| Crystal | Symmetry | Method | Result |
|---|---|---|---|
| LiAgPdCl6 | P42nm | r²SCAN | closest Pd–Cl contact distance 2.34 Å; closest Li–Cl contact distance 2.52 Å; closest Ag–Cl contact distance 2.56 Å |
| Tl4Y3BiTe8 | R-3m | r2SCAN+rVV10 | closest Y–Te contact distance 3.09 Å; closest Bi–Te contact distance 3.14 Å; closest Tl–Te contact distance 3.40 Å |